G0W0 with spin-orbit coupling run on TaO(PO₄) [No. 85] finished: calculated E_gap = 6.3 eV
r2SCAN meta-GGA run on K2PdH5 [I4/mmm] finished: calculated E_gap = 1.0 eV
HSE06 hybrid DFT run on hexagonal antiperovskite Ba₃SbN finished: calculated E_gap = 1.4 eV
HSE06 hybrid DFT run on Li₂Al₂Si₃O₁₀ [No. 152] finished: calculated E_gap = 6.8 eV
HSE06 hybrid DFT run on Cs₂O₂ [No. 71] finished: calculated E_gap = 3.2 eV
r2SCAN meta-GGA run on Cs14Zr7AsF39 [P3] finished: calculated E_gap = 1.6 eV
r²SCAN+rVV10 run on LaSI [No. 61] finished: calculated E_gap = 2.6 eV
HSE06 hybrid DFT run on ReO3-type ScF₃ finished: calculated E_gap = 8.8 eV
HSE06 hybrid DFT run on PbSb₂S₄ [No. 166] finished: calculated E_gap = 0.9 eV [expt.: PbSb2S4 (zinkenite, orthorhombic): band gap = 1.38 eV (77 K, photoconductivity spectra)]
r²SCAN+rVV10 run on CdIn₂Te₂ [No. 36] finished: calculated E_gap = 0.0 eV
r²SCAN+U run on Mn₂O₃ [No. 148] finished: calculated E_gap = 1.4 eV [expt.: Mn2O3 (ζ, perovskite, P-1): band gap = 0.45 eV (direct)]
HSE06 hybrid DFT run on K₅BP₂Cl₂ [No. 65] finished: calculated E_gap = 2.2 eV
HSE06 hybrid DFT run on K₂Be(CO₃)₂ [No. 5] finished: calculated E_gap = 6.4 eV
DD-r²SCANH with spin-orbit coupling run on Cd₂B₂O₅ [No. 2] finished: calculated E_gap = 6.0 eV
HSE06 hybrid DFT run on Cs₂KNaTe₂ [No. 63] finished: calculated E_gap = 2.5 eV
DD-r²SCANH with spin-orbit coupling run on TlCaF3 [Pnma] finished: calculated E_gap = 6.9 eV
HSE06 hybrid DFT run on Zn₄TeCl₆ [No. 186] finished: calculated E_gap = 4.6 eV
r²SCAN+rVV10 run on As₂S₃ [No. 36] finished: calculated E_gap = 1.9 eV [expt.: As2S3 (amorphous): optical gap = 2.32 eV (300 K, liquid quenched)]
HSE06 hybrid DFT run on Na₂HgO₂ [No. 139] finished: calculated E_gap = 3.0 eV
G0W0 with spin-orbit coupling run on Rb2SiTe3 [C2/m] finished: calculated E_gap = 2.4 eV
r2SCAN meta-GGA run on TiNbCCl₂ [No. 156] finished: calculated E_gap = 0.0 eV
r²SCAN+rVV10 run on LiMnBi [P4/nmm] finished: calculated E_gap = 0.8 eV
HSE06 hybrid DFT run on ThSe₂ [No. 38] finished: calculated E_gap = 1.0 eV
DD-r²SCANH with spin-orbit coupling run on Cs2GeCl4 [Cmcm] finished: calculated E_gap = 3.9 eV
r²SCAN+rVV10 run on CsCdP [No. 129] finished: calculated E_gap = 0.7 eV
HSE06 hybrid DFT run on KMg4BiAs2 [P4/mmm] finished: calculated E_gap = 1.1 eV
HSE06 hybrid DFT run on cubic RbBH4 [F-43m] finished: calculated E_gap = 7.3 eV
r2SCAN meta-GGA run on ordered Mg₀.₆Zn₀.₄O [No. 139] finished: calculated E_gap = 2.8 eV
HSE06 hybrid DFT run on GaSeCl [No. 58] finished: calculated E_gap = 3.7 eV
HSE06 hybrid DFT run on GeCN₂ [No. 13] finished: calculated E_gap = 2.6 eV
r2SCAN meta-GGA run on MgAgGe [P4/nmm] finished: calculated E_gap = 0.0 eV
r2SCAN meta-GGA run on CaZnGeH [P4/nmm] finished: calculated E_gap = 0.0 eV